compound  symmetry  functional  calculated smallest direct gap [eV]
Cs2LiSb  F-43m  evGW0@r²SCAN  1.915
Rb3K3TeS2Se3  R3  AM05  1.128